Relaxed structures from a DFT study of MoCl5 adsorbed on fluorinated wurtzite ZnO(10-10), with 11.9 F per nm²

They can include metastable forms and reference structures, such as a clean host or a free molecule. Learned potentials proposed many of the starting structures, and made any amorphous part.

A slab (Cl5F32MoO48Zn64, net moment 1 μB), relaxed in r2SCAN+rVV10 with the first 72 atoms held:
150
Lattice="12.9027 0 0 0 10.3924 0 0 0 34" pbc="T T F"
F 0.228 5.084 5
F 6.679 5.086 5.002
F 0.231 10.291 5
F 6.679 10.28 5.001
F 3.348 4.795 5.56
F 9.8 4.792 5.567
F 3.35 9.99 5.565
F 9.803 9.985 5.575
Zn 5.143 0.086 6.165
Zn 11.598 0.092 6.163
Zn 5.142 5.278 6.165
Zn 11.596 5.282 6.166
Zn 1.609 5.006 6.352
Zn 8.059 5.004 6.354
Zn 1.609 10.204 6.354
Zn 8.057 10.197 6.355
O 4.894 1.881 6.752
O 11.345 1.885 6.753
O 4.891 7.072 6.755
O 11.343 7.074 6.755
F 1.657 1.815 6.924
F 8.106 1.809 6.923
F 1.655 7.01 6.924
F 8.105 7.008 6.924
Zn 6.365 2.623 7.646
Zn 12.816 2.628 7.646
O 0.067 4.546 7.565
O 6.515 4.541 7.564
Zn 6.362 7.818 7.645
Zn 12.815 7.821 7.645
O 0.065 9.74 7.562
O 6.511 9.736 7.564
Zn 3.394 2.386 7.68
Zn 9.843 2.387 7.68
Zn 3.392 7.582 7.68
Zn 9.842 7.583 7.68
F 2.96 4.326 7.984
F 9.396 4.321 7.989
F 2.952 9.521 7.987
F 9.393 9.515 7.994
Zn 0.012 5.168 9.414
Zn 6.463 5.165 9.413
Zn 0.011 10.362 9.412
Zn 6.462 10.361 9.413
O 0.015 1.943 9.505
O 6.466 1.941 9.506
O 0.015 7.141 9.506
O 6.466 7.138 9.506
O 3.229 1.921 9.574
O 9.68 1.92 9.573
O 3.228 7.118 9.574
O 9.68 7.115 9.574
Zn 3.212 5.186 9.766
Zn 9.664 5.185 9.766
Zn 3.213 10.382 9.767
Zn 9.664 10.382 9.767
Zn 1.595 2.583 10.441
Zn 4.875 2.57 10.447
Zn 8.046 2.583 10.441
Zn 11.327 2.569 10.447
Zn 1.595 7.781 10.441
Zn 4.876 7.765 10.447
Zn 8.047 7.78 10.441
Zn 11.326 7.766 10.447
O 1.552 4.545 10.519
O 4.884 4.542 10.481
O 8.002 4.544 10.52
O 11.336 4.541 10.481
O 1.551 9.742 10.519
O 4.884 9.737 10.481
O 8.002 9.741 10.52
O 11.336 9.738 10.481
Zn 4.892 0.022 12.32
O 11.33 1.928 12.346
O 1.584 1.97 12.339
O 7.972 1.969 12.323
Zn 11.341 5.194 12.333
O 1.565 7.123 12.289
O 4.948 7.146 12.343
O 8.071 7.139 12.274
O 11.362 7.157 12.304
Zn 1.542 0.009 12.355
Zn 8.023 0.004 12.368
O 4.875 1.986 12.366
Zn 1.581 5.158 12.395
Zn 4.904 5.16 12.372
Zn 7.989 5.183 12.393
Zn 11.337 10.342 12.356
Zn 9.659 2.612 13.045
Zn 3.241 7.761 12.978
Zn 3.215 2.622 13.146
Zn 9.686 7.767 13.106
O 9.68 4.544 13.182
O 3.235 9.714 13.157
O 9.663 9.723 13.216
O 12.891 4.51 13.288
O 3.252 4.562 13.315
O 0.013 9.715 13.323
O 6.425 9.765 13.331
Zn -0.001 2.553 13.429
O 6.435 4.564 13.408
Zn 0.019 7.733 13.399
Zn 6.544 7.777 13.392
Zn 6.457 2.608 13.456
F 9.321 1.746 14.811
F 10.078 6.957 14.849
F 2.942 7.097 14.799
F 3.103 1.623 14.934
Zn 3.181 10.07 15.021
Zn 6.422 0.065 15.126
Zn 9.862 5.005 15.085
Zn 12.729 5.163 15.15
O 7.115 7.148 15.077
Zn 9.809 10.197 15.112
Zn 3.301 5.156 15.21
O 0.003 7.066 15.217
Zn 12.762 10.359 15.187
O 0.1 1.869 15.26
O 6.402 1.948 15.334
Zn 6.5 5.373 15.275
F 1.587 4.304 15.699
F 8.167 4.292 15.717
F 1.583 9.442 15.881
F 8.072 9.778 15.908
O 11.303 4.334 16.028
O 11.279 9.663 16.063
O 4.892 4.728 16.182
Cl 4.828 9.013 16.18
Zn 1.554 2.425 16.5
Zn 8.078 2.425 16.483
Zn 1.414 7.45 16.525
Zn 11.399 7.808 16.525
Zn 11.555 2.571 16.66
Zn 5.159 2.797 16.714
Zn 7.834 7.681 16.776
F 2.818 6.278 17.116
F 9.786 2.015 17.259
F 3.279 2.683 17.264
F 9.657 7.411 17.311
F 6.769 6.157 17.531
Zn 4.83 6.005 17.651
F 0.172 2.41 17.846
F 6.79 3.058 17.765
F 12.898 7.664 17.79
O 5.251 0.917 17.895
Cl 7.231 9.07 18.674
Cl 2.634 10.01 18.738
Mo 4.947 9.895 18.754
Cl 4.483 7.385 19.35
Cl 5.161 0.073 20.909

A slab (Cl5F32MoO48Zn64, net moment 1 μB), relaxed in r2SCAN+rVV10 with the first 72 atoms held:
150
Lattice="12.9027 0 0 0 10.3924 0 0 0 34" pbc="T T F"
F 0.228 5.084 5
F 6.679 5.086 5.002
F 0.231 10.291 5
F 6.679 10.28 5.001
F 3.348 4.795 5.56
F 9.8 4.792 5.567
F 3.35 9.99 5.565
F 9.803 9.985 5.575
Zn 5.143 0.086 6.165
Zn 11.598 0.092 6.163
Zn 5.142 5.278 6.165
Zn 11.596 5.282 6.166
Zn 1.609 5.006 6.352
Zn 8.059 5.004 6.354
Zn 1.609 10.204 6.354
Zn 8.057 10.197 6.355
O 4.894 1.881 6.752
O 11.345 1.885 6.753
O 4.891 7.072 6.755
O 11.343 7.074 6.755
F 1.657 1.815 6.924
F 8.106 1.809 6.923
F 1.655 7.01 6.924
F 8.105 7.008 6.924
Zn 6.365 2.623 7.646
Zn 12.816 2.628 7.646
O 0.067 4.546 7.565
O 6.515 4.541 7.564
Zn 6.362 7.818 7.645
Zn 12.815 7.821 7.645
O 0.065 9.74 7.562
O 6.511 9.736 7.564
Zn 3.394 2.386 7.68
Zn 9.843 2.387 7.68
Zn 3.392 7.582 7.68
Zn 9.842 7.583 7.68
F 2.96 4.326 7.984
F 9.396 4.321 7.989
F 2.952 9.521 7.987
F 9.393 9.515 7.994
Zn 0.012 5.168 9.414
Zn 6.463 5.165 9.413
Zn 0.011 10.362 9.412
Zn 6.462 10.361 9.413
O 0.015 1.943 9.505
O 6.466 1.941 9.506
O 0.015 7.141 9.506
O 6.466 7.138 9.506
O 3.229 1.921 9.574
O 9.68 1.92 9.573
O 3.228 7.118 9.574
O 9.68 7.115 9.574
Zn 3.212 5.186 9.766
Zn 9.664 5.185 9.766
Zn 3.213 10.382 9.767
Zn 9.664 10.382 9.767
Zn 1.595 2.583 10.441
Zn 4.875 2.57 10.447
Zn 8.046 2.583 10.441
Zn 11.327 2.569 10.447
Zn 1.595 7.781 10.441
Zn 4.876 7.765 10.447
Zn 8.047 7.78 10.441
Zn 11.326 7.766 10.447
O 1.552 4.545 10.519
O 4.884 4.542 10.481
O 8.002 4.544 10.52
O 11.336 4.541 10.481
O 1.551 9.742 10.519
O 4.884 9.737 10.481
O 8.002 9.741 10.52
O 11.336 9.738 10.481
O 4.898 1.95 12.34
O 1.549 1.975 12.309
O 7.995 1.954 12.311
O 11.347 1.959 12.343
Zn 4.895 5.185 12.342
Zn 11.37 5.192 12.333
O 1.559 7.174 12.32
O 7.992 7.15 12.329
Zn 4.916 10.366 12.347
Zn 11.346 10.376 12.344
Zn 1.571 0.013 12.362
Zn 1.562 5.211 12.368
Zn 8.013 5.182 12.379
O 4.898 7.159 12.358
O 11.341 7.165 12.352
Zn 8.022 10.38 12.382
Zn 3.225 2.611 13.032
Zn 9.66 2.599 13.046
Zn 3.224 7.807 13.068
Zn 9.655 7.774 13.081
O 3.22 4.548 13.189
O 9.708 4.541 13.161
O 3.23 9.748 13.195
O 9.692 9.713 13.205
O 6.439 4.571 13.331
O 6.463 9.694 13.313
O 0.012 9.762 13.32
Zn 0.015 2.618 13.406
Zn 6.465 2.598 13.431
O 0.01 4.588 13.352
Zn 0.016 7.796 13.416
Zn 6.468 7.732 13.481
F 9.438 1.72 14.818
F 2.967 1.793 14.83
F 3.055 6.948 14.872
F 9.372 6.896 14.88
Zn 12.84 0.121 15.138
Zn 3.387 4.968 15.085
Zn 9.871 4.95 15.063
Zn 3.375 10.241 15.08
Zn 9.864 10.167 15.1
O 6.505 1.881 15.241
Zn 6.371 5.202 15.236
Zn 12.803 5.265 15.216
Zn 6.376 10.365 15.162
O 0.083 2.03 15.262
O 0.073 7.189 15.274
O 6.493 7.136 15.399
F 8.117 4.174 15.507
F 8.129 9.552 15.793
F 1.661 4.472 15.918
F 1.652 9.676 15.863
O 4.871 4.358 15.97
O 4.85 9.687 16.012
O 11.324 4.51 16.085
O 11.38 9.815 16.067
Zn 8.05 2.353 16.441
Zn 1.605 2.463 16.489
Zn 1.585 7.678 16.456
Zn 5.121 2.587 16.608
Zn 8.099 7.545 16.556
Zn 5.044 7.9 16.627
Zn 11.576 2.702 16.653
Zn 11.654 8.033 16.666
F 3.328 2.17 17.278
F 9.784 2.217 17.258
F 3.255 7.572 17.322
F 9.875 7.715 17.287
F 6.656 2.407 17.794
F 0.21 2.545 17.83
F 0.242 7.784 17.853
Cl 8.042 5.476 18.004
F 5.294 6.145 18.082
Cl 6.718 8.557 18.343
Mo 6.407 6.323 19.599
Cl 6.132 4.274 20.444
Cl 4.676 7.21 20.749
Cl 8.06 7.076 20.884

A slab (Cl5F32MoO48Zn64, net moment 1 μB), relaxed in r2SCAN+rVV10 with the first 72 atoms held:
150
Lattice="12.9027 0 0 0 10.3924 0 0 0 34" pbc="T T F"
F 0.228 5.084 5
F 6.679 5.086 5.002
F 0.231 10.291 5
F 6.679 10.28 5.001
F 3.348 4.795 5.56
F 9.8 4.792 5.567
F 3.35 9.99 5.565
F 9.803 9.985 5.575
Zn 5.143 0.086 6.165
Zn 11.598 0.092 6.163
Zn 5.142 5.278 6.165
Zn 11.596 5.282 6.166
Zn 1.609 5.006 6.352
Zn 8.059 5.004 6.354
Zn 1.609 10.204 6.354
Zn 8.057 10.197 6.355
O 4.894 1.881 6.752
O 11.345 1.885 6.753
O 4.891 7.072 6.755
O 11.343 7.074 6.755
F 1.657 1.815 6.924
F 8.106 1.809 6.923
F 1.655 7.01 6.924
F 8.105 7.008 6.924
Zn 6.365 2.623 7.646
Zn 12.816 2.628 7.646
O 0.067 4.546 7.565
O 6.515 4.541 7.564
Zn 6.362 7.818 7.645
Zn 12.815 7.821 7.645
O 0.065 9.74 7.562
O 6.511 9.736 7.564
Zn 3.394 2.386 7.68
Zn 9.843 2.387 7.68
Zn 3.392 7.582 7.68
Zn 9.842 7.583 7.68
F 2.96 4.326 7.984
F 9.396 4.321 7.989
F 2.952 9.521 7.987
F 9.393 9.515 7.994
Zn 0.012 5.168 9.414
Zn 6.463 5.165 9.413
Zn 0.011 10.362 9.412
Zn 6.462 10.361 9.413
O 0.015 1.943 9.505
O 6.466 1.941 9.506
O 0.015 7.141 9.506
O 6.466 7.138 9.506
O 3.229 1.921 9.574
O 9.68 1.92 9.573
O 3.228 7.118 9.574
O 9.68 7.115 9.574
Zn 3.212 5.186 9.766
Zn 9.664 5.185 9.766
Zn 3.213 10.382 9.767
Zn 9.664 10.382 9.767
Zn 1.595 2.583 10.441
Zn 4.875 2.57 10.447
Zn 8.046 2.583 10.441
Zn 11.327 2.569 10.447
Zn 1.595 7.781 10.441
Zn 4.876 7.765 10.447
Zn 8.047 7.78 10.441
Zn 11.326 7.766 10.447
O 1.552 4.545 10.519
O 4.884 4.542 10.481
O 8.002 4.544 10.52
O 11.336 4.541 10.481
O 1.551 9.742 10.519
O 4.884 9.737 10.481
O 8.002 9.741 10.52
O 11.336 9.738 10.481
Zn 11.323 0.037 12.324
O 1.546 1.949 12.315
O 4.891 1.921 12.342
O 8.05 1.992 12.35
Zn 4.914 5.188 12.329
O 1.599 7.13 12.284
O 8.004 7.131 12.304
O 11.365 7.144 12.317
O 4.91 7.154 12.317
Zn 7.995 0.029 12.357
O 11.307 1.998 12.351
Zn 1.55 5.169 12.38
Zn 8.046 5.162 12.414
Zn 11.306 5.167 12.369
Zn 4.881 10.336 12.363
Zn 1.569 10.38 12.368
Zn 9.68 7.762 12.996
Zn 3.221 2.592 13.061
Zn 9.668 2.724 13.14
O 3.249 4.531 13.146
Zn 3.234 7.743 13.093
O 3.204 9.694 13.218
O 9.675 9.724 13.169
O 6.447 4.516 13.307
O 12.87 4.533 13.318
O 6.468 9.72 13.332
O 12.867 9.743 13.309
Zn 0.016 2.578 13.404
Zn 6.454 2.555 13.434
O 9.698 4.653 13.41
Zn 6.467 7.739 13.418
Zn 0.047 7.755 13.357
F 2.953 1.689 14.819
F 9.73 1.699 14.87
F 3.389 6.928 14.884
F 9.518 7.283 14.878
Zn 9.653 10.053 15.024
Zn 3.397 4.949 15.058
O 0.343 7.162 15.125
Zn 3.307 10.129 15.121
Zn 12.866 10.289 15.14
Zn 6.301 5.153 15.178
Zn 12.884 5.307 15.152
O 6.406 7.075 15.245
Zn 6.295 10.357 15.194
O 12.869 1.839 15.25
O 6.5 1.873 15.269
F 1.673 4.089 15.415
Zn 9.76 5.307 15.408
F 8.049 4.239 15.689
O 4.835 4.356 16.041
F 8.033 9.514 15.958
F 1.604 9.668 16.011
O 11.373 4.494 16.105
O 4.805 9.673 16.071
Zn 11.316 2.511 16.277
Zn 1.474 2.389 16.431
Zn 7.895 2.428 16.553
Zn 4.979 2.569 16.646
Zn 7.835 7.493 16.555
Zn 4.928 7.833 16.571
Cl 11.189 9.824 16.593
Zn 1.407 7.481 16.665
F 9.112 6.219 17.079
F 3.155 2.151 17.286
F 9.653 2.369 17.287
F 0.899 5.595 17.283
F 3.177 7.507 17.36
F 12.867 2.904 17.714
F 6.424 7.76 17.824
F 6.478 2.399 17.86
Zn 12.143 4.804 17.889
O 0.213 7.993 18.273
Cl 9.912 8.485 19.484
Mo 12.169 8.237 19.663
Cl 12.471 0.102 19.85
Cl 11.569 5.681 19.789
Cl 0.228 7.856 21.665

A slab (F32O48Zn64), relaxed in r2SCAN+rVV10 with the first 72 atoms held:
144
Lattice="12.9027 0 0 0 10.3924 0 0 0 30" pbc="T T F"
F 0.228 5.084 5
F 6.679 5.086 5.002
F 0.231 10.291 5
F 6.679 10.28 5.001
F 3.348 4.795 5.56
F 9.8 4.792 5.567
F 3.35 9.99 5.565
F 9.803 9.985 5.575
Zn 5.143 0.086 6.165
Zn 11.598 0.092 6.163
Zn 5.142 5.278 6.165
Zn 11.596 5.282 6.166
Zn 1.609 5.006 6.352
Zn 8.059 5.004 6.354
Zn 1.609 10.204 6.354
Zn 8.057 10.197 6.355
O 4.894 1.881 6.752
O 11.345 1.885 6.753
O 4.891 7.072 6.755
O 11.343 7.074 6.755
F 1.657 1.815 6.924
F 8.106 1.809 6.923
F 1.655 7.01 6.924
F 8.105 7.008 6.924
Zn 6.365 2.623 7.646
Zn 12.816 2.628 7.646
O 0.067 4.546 7.565
O 6.515 4.541 7.564
Zn 6.362 7.818 7.645
Zn 12.815 7.821 7.645
O 0.065 9.74 7.562
O 6.511 9.736 7.564
Zn 3.394 2.386 7.68
Zn 9.843 2.387 7.68
Zn 3.392 7.582 7.68
Zn 9.842 7.583 7.68
F 2.96 4.326 7.984
F 9.396 4.321 7.989
F 2.952 9.521 7.987
F 9.393 9.515 7.994
Zn 0.012 5.168 9.414
Zn 6.463 5.165 9.413
Zn 0.011 10.362 9.412
Zn 6.462 10.361 9.413
O 0.015 1.943 9.505
O 6.466 1.941 9.506
O 0.015 7.141 9.506
O 6.466 7.138 9.506
O 3.229 1.921 9.574
O 9.68 1.92 9.573
O 3.228 7.118 9.574
O 9.68 7.115 9.574
Zn 3.212 5.186 9.766
Zn 9.664 5.185 9.766
Zn 3.213 10.382 9.767
Zn 9.664 10.382 9.767
Zn 1.595 2.583 10.441
Zn 4.875 2.57 10.447
Zn 8.046 2.583 10.441
Zn 11.327 2.569 10.447
Zn 1.595 7.781 10.441
Zn 4.876 7.765 10.447
Zn 8.047 7.78 10.441
Zn 11.326 7.766 10.447
O 1.552 4.545 10.519
O 4.884 4.542 10.481
O 8.002 4.544 10.52
O 11.336 4.541 10.481
O 1.551 9.742 10.519
O 4.884 9.737 10.481
O 8.002 9.741 10.52
O 11.336 9.738 10.481
O 1.551 1.958 12.305
O 4.883 1.953 12.345
O 8.014 1.954 12.302
O 11.345 1.954 12.333
Zn 4.893 5.176 12.345
Zn 11.352 5.177 12.348
O 4.883 7.149 12.345
O 8.014 7.15 12.302
O 1.551 7.154 12.304
O 11.345 7.15 12.333
Zn 4.892 10.372 12.345
Zn 11.352 10.373 12.348
Zn 1.576 5.191 12.385
Zn 8.025 5.19 12.373
Zn 1.576 10.387 12.385
Zn 8.025 10.386 12.374
Zn 3.208 2.597 13.066
Zn 9.674 2.601 13.059
Zn 3.208 7.793 13.066
Zn 9.674 7.797 13.059
O 9.682 4.54 13.216
O 9.682 9.736 13.216
O 3.246 4.537 13.257
O 6.452 4.535 13.326
O 0.008 4.554 13.332
O 3.246 9.732 13.257
O 6.452 9.731 13.325
O 0.008 9.75 13.332
Zn 0.01 2.583 13.416
Zn 6.477 2.557 13.409
Zn 0.009 7.778 13.416
Zn 6.477 7.753 13.408
F 2.862 1.796 14.843
F 9.504 1.767 14.841
F 2.861 6.993 14.843
F 9.504 6.963 14.842
Zn 6.395 0 15.148
Zn 3.41 5.018 15.131
Zn 9.847 5.009 15.11
Zn 6.395 5.197 15.149
Zn 3.41 10.213 15.131
Zn 9.846 10.206 15.11
Zn 12.794 0.058 15.186
O 6.586 1.983 15.241
Zn 12.795 5.254 15.186
O 6.587 7.18 15.241
O 0.018 1.976 15.262
O 0.017 7.173 15.263
F 1.653 4.463 15.854
F 8.113 4.46 15.912
F 1.653 9.659 15.855
F 8.113 9.657 15.912
O 11.323 4.512 16.077
O 11.323 9.709 16.077
O 4.859 5.163 16.248
O 4.859 10.359 16.247
Zn 1.566 2.479 16.453
Zn 8.016 2.462 16.493
Zn 1.565 7.675 16.453
Zn 8.017 7.659 16.493
Zn 11.544 2.708 16.65
Zn 11.544 7.905 16.65
Zn 5.088 1.825 16.8
Zn 5.088 7.022 16.799
F 3.323 2.473 17.246
F 3.322 7.67 17.245
F 9.744 2.278 17.287
F 9.744 7.474 17.287
F 6.607 2.352 17.843
F 0.191 2.537 17.811
F 6.607 7.549 17.843
F 0.191 7.734 17.811

A slab (F32O48Zn64), relaxed in r2SCAN+rVV10 with the first 72 atoms held:
144
Lattice="12.9027 0 0 0 10.3924 0 0 0 30" pbc="T T F"
F 0.228 5.084 5
F 6.679 5.086 5.002
F 0.231 10.291 5
F 6.679 10.28 5.001
F 3.348 4.795 5.56
F 9.8 4.792 5.567
F 3.35 9.99 5.565
F 9.803 9.985 5.575
Zn 5.143 0.086 6.165
Zn 11.598 0.092 6.163
Zn 5.142 5.278 6.165
Zn 11.596 5.282 6.166
Zn 1.609 5.006 6.352
Zn 8.059 5.004 6.354
Zn 1.609 10.204 6.354
Zn 8.057 10.197 6.355
O 4.894 1.881 6.752
O 11.345 1.885 6.753
O 4.891 7.072 6.755
O 11.343 7.074 6.755
F 1.657 1.815 6.924
F 8.106 1.809 6.923
F 1.655 7.01 6.924
F 8.105 7.008 6.924
Zn 6.365 2.623 7.646
Zn 12.816 2.628 7.646
O 0.067 4.546 7.565
O 6.515 4.541 7.564
Zn 6.362 7.818 7.645
Zn 12.815 7.821 7.645
O 0.065 9.74 7.562
O 6.511 9.736 7.564
Zn 3.394 2.386 7.68
Zn 9.843 2.387 7.68
Zn 3.392 7.582 7.68
Zn 9.842 7.583 7.68
F 2.96 4.326 7.984
F 9.396 4.321 7.989
F 2.952 9.521 7.987
F 9.393 9.515 7.994
Zn 0.012 5.168 9.414
Zn 6.463 5.165 9.413
Zn 0.011 10.362 9.412
Zn 6.462 10.361 9.413
O 0.015 1.943 9.505
O 6.466 1.941 9.506
O 0.015 7.141 9.506
O 6.466 7.138 9.506
O 3.229 1.921 9.574
O 9.68 1.92 9.573
O 3.228 7.118 9.574
O 9.68 7.115 9.574
Zn 3.212 5.186 9.766
Zn 9.664 5.185 9.766
Zn 3.213 10.382 9.767
Zn 9.664 10.382 9.767
Zn 1.595 2.583 10.441
Zn 4.875 2.57 10.447
Zn 8.046 2.583 10.441
Zn 11.327 2.569 10.447
Zn 1.595 7.781 10.441
Zn 4.876 7.765 10.447
Zn 8.047 7.78 10.441
Zn 11.326 7.766 10.447
O 1.552 4.545 10.519
O 4.884 4.542 10.481
O 8.002 4.544 10.52
O 11.336 4.541 10.481
O 1.551 9.742 10.519
O 4.884 9.737 10.481
O 8.002 9.741 10.52
O 11.336 9.738 10.481
O 1.67 7.096 12.244
Zn 4.874 0.019 12.345
O 11.356 1.893 12.296
O 1.579 1.978 12.326
O 4.884 1.979 12.318
O 8.035 1.961 12.309
Zn 11.343 5.204 12.332
O 4.962 7.12 12.292
O 8.064 7.198 12.339
Zn 7.936 10.389 12.329
Zn 1.541 0.019 12.393
Zn 1.538 5.114 12.39
Zn 4.836 5.14 12.374
Zn 7.919 5.228 12.369
O 11.403 7.181 12.401
Zn 11.366 10.323 12.374
Zn 9.711 2.646 12.941
Zn 3.289 7.84 12.98
Zn 9.71 7.874 13.1
Zn 3.264 2.614 13.241
O 9.637 4.577 13.15
O 3.212 9.772 13.21
O 12.83 4.404 13.301
O 3.189 4.572 13.295
O 9.661 9.829 13.303
O 6.416 4.508 13.387
Zn 0.198 7.68 13.419
Zn 6.461 7.82 13.411
O 12.897 9.65 13.403
O 6.424 9.793 13.381
Zn 0.006 2.418 13.46
Zn 6.468 2.523 13.486
Zn 9.013 0.417 14.812
F 2.452 1.662 14.826
F 3.743 7.329 14.814
F 10.044 2.193 14.885
O 1.129 6.623 14.901
F 9.646 7.02 14.898
F 4.924 2.199 14.951
Zn 9.648 4.959 15.013
O 7.475 1.554 15.075
Zn 12.848 5.135 15.112
Zn 6.037 5.311 15.148
Zn 2.903 5.466 15.097
Zn 3.347 10.298 15.105
O 6.517 7.166 15.219
Zn 6.222 0.138 15.302
O 12.614 1.709 15.319
Zn 12.597 10.155 15.316
F 1.506 4.105 15.848
F 7.939 4.549 15.873
F 1.628 9.868 16.025
O 4.456 4.933 16.096
O 11.22 4.997 16.099
F 8.275 9.504 16.082
O 4.792 9.742 16.113
O 12.26 8.449 16.215
Zn 1.225 7.89 16.378
Zn 1.272 2.203 16.485
Zn 11.335 2.906 16.491
Zn 11.02 7.077 16.48
Zn 4.791 7.856 16.525
Zn 7.834 2.654 16.612
Zn 7.744 7.634 16.61
Zn 4.451 3.154 16.681
F 2.88 7.559 17.237
F 2.978 2.162 17.373
F 9.587 2.645 17.357
F 6.177 2.759 17.517
F 9.374 7.107 17.462
F 12.768 2.734 17.756
F 6.222 7.632 17.817
